First-principles data

- Bi1 Sb1 Sn1 Te4, Bi(Sn)^{0} defect in a sheet, 28-atom supercell, elemental reference states: MACE-MPA-0 (machine-learned potential) E_f 0.13 eV
- Al1 As1 Ga1 In1 Sb2 [Pm, no. 6], As(Sb)^{0} defect (site 2 of 4), 24-atom supercell, elemental reference states: r²SCAN E_f -0.46 eV
- C2 Ge1 Pb3 [P3m1, no. 156], V(Ge)^{0} defect, 24-atom supercell, elemental reference states: PET-OMat-S (machine-learned potential) E_f -1.52 eV
- As1 Mg3 P1 [Pmm2, no. 25], V(As)^{0} defect, 30-atom supercell, elemental reference states: PET-OMat-S (machine-learned potential) E_f 2.83 eV